Formula  Symmetry  System  Theory  Electronic density of states near the Fermi level (within about 0.2 eV) [states/eV per atom]  Mean Fermi speed [10⁵ m/s]  Electron spin polarization in an energy window around EF [%]  Largest single-site spin moment (m_max) [μ_B]  lab value
B2 CoFe  Pm-3m  -3% biaxial strain parallel to (111), zero out-of-plane strain  mTASK  0.213  9.237  5.48  3.012  unstrained CoFe (Pm-3m): ordered moment = 2.8 μB (for Fe, ordered alloy, approximate, neutron diffraction and magnetization)